Simulation summary

crystal  case  theory  remark  Ge-F separation at the saddle point (bond formed in the reaction) [Å]  Ge–Ge distance at the saddle point, bond broken by the reaction [Å]  lower bound on the imaginary frequency of the first-order saddle point [cm-1]
Ge(100)-(2×1) passivated with one Cl per dimer atom (two per dimer)  etch step (*Ge)2(*GeCl)GeCl + F(g) → (*Ge)2GeClF + *GeCl• (F• breaking the Ge-Ge dimer bond), 1.28 nm² supercell  r2SCAN+rVV10  its electronic state is in doubt; the saddle covers only a later part of the step  1.78  2.76  69